Simulation summary

| crystal | method | d<sub>min</sub>(adatom–S) at the lowest-energy adsorption site [Å] | adatom z coordinate at its ground-state site, with the clean surface's topmost atom at z = 0 [Å] | QTAIM (Bader) charge at the minimum-energy site [e] | adatom local spin magnetic moment, magnitude, by Hirshfeld analysis at the energetically most favourable site [μB] |
|---|---|---|---|---|---|
| lone Zn adatom on an octahedrally coordinated (1T) PtS<sub>2</sub> monolayer | r2SCAN+rVV10 | 2.61 | 1.67 | 0.43 | 0.00 |